At the HSE06 on r2SCAN geometries level, an In atom (bonded to 6 O; 3.58 Å from the defect) at an O vacancy holding one H (charge -1; as H on metal; the missing O was bonded to 1 In, 1 Ga and 1 Zn; nearest metals Ga at 1.7 Å, Zn at 1.9 Å, Zn at 2.9 Å, In at 3.2 Å and In at 3.6 Å) in low-density amorphous InGaZnO4 (5.24 g/cm³) (remark: such values missed their lab check, which had only other elements; a learned potential made the glass; it may ionize in a larger cell; metals trap two of the electrons, and in HSE06 such forms are almost never as stable as charge +1; the sign means little, as η is near 1) shows a ¹¹⁵In NMR quadrupolar coupling parameter C_Q of -189 MHz.